monoclinic TiPdPtNiSi₄ (space group Pm, No. 6), superlattice with a 2 + 2 repeat by PBE -> mean distance from Pt to its 10 nearest neighbours 2.687 Å, mean distance from Pd to its 10 nearest neighbours 2.695 Å